{"compound": "rhombohedral sodium metavanadate", "space_group": "R3c, rhombohedral", "method": "DFT-r2SCAN", "magnetic moment per atom [μ_B/atom]": 0.0}
{"compound": "rhombohedral potassium dichloroargentate", "space_group": "R-3m, rhombohedral", "method": "DFT-r2SCAN", "magnetic moment per atom [μ_B/atom]": 0.0}
{"compound": "cubic silver astatide", "space_group": "Fm-3m, cubic", "method": "r2SCAN+rVV10", "magnetic moment per atom [μ_B/atom]": 0.0}
{"compound": "cubic ZnLi2Sb", "space_group": "Fm-3m, cubic", "method": "r2SCAN+rVV10", "magnetic moment per atom [μ_B/atom]": 0.0}
{"compound": "rhombohedral Ag2PtLi2", "space_group": "R-3m, rhombohedral", "method": "DFT-r2SCAN", "magnetic moment per atom [μ_B/atom]": 0.0}
{"compound": "orthorhombic Bi2ReZr3Hf3", "space_group": "Ama2, orthorhombic", "method": "DFT-r2SCAN", "magnetic moment per atom [μ_B/atom]": 0.0}
{"compound": "tetragonal TiCs2S3", "space_group": "I4mm, tetragonal", "method": "DFT-r2SCAN", "magnetic moment per atom [μ_B/atom]": 0.0}
{"compound": "triclinic RhK3H4F10", "space_group": "P1, triclinic", "method": "r2SCAN+rVV10", "magnetic moment per atom [μ_B/atom]": 0.0}